Calculated properties

We ran optB86b-vdW on r2SCAN geometries on dissolved Ir in MoP in P-6m2 (rich limits set by the pure elements or spontaneous vacancies, ignoring other compounds) (remark: not checked against measurements) and found that its equilibrium activation energy of diffusion as an interstitial, from its most stable site (Mo-rich) is 5.64 eV and its equilibrium activation energy of diffusion as an interstitial, from its most stable site (P-rich) is 7.02 eV.
When solute Nb atoms in orthorhombic nickel silicide (Ni2Si) in Pnma, no. 62 (rich limits from the elemental reference phases or the onset of spontaneous vacancy formation, neglecting secondary compound phases) is calculated with PBEsol on r2SCAN geometries (remark: not checked against measurements; the whole cell distorts, so it may depend on the cell's size; this route is in doubt), the equilibrium activation energy of diffusion as an interstitial, from its most stable site (Ni-rich) is 5.35 eV and the equilibrium activation energy of diffusion as an interstitial, from its most stable site (Si-rich) is 5.32 eV.
We ran optB86b-vdW on r2SCAN geometries on solute In atoms in hexagonal tantalum nitride (TaN) in P-6m2, no. 187 (rich limits from the elemental reference phases or the onset of spontaneous vacancy formation, neglecting secondary compound phases) (remark: not checked against measurements) and found that its equilibrium activation energy of diffusion as an interstitial, from its most stable site (Ta-rich) is 13.34 eV and its equilibrium activation energy of diffusion as an interstitial, from its most stable site (N-rich) is 16.01 eV.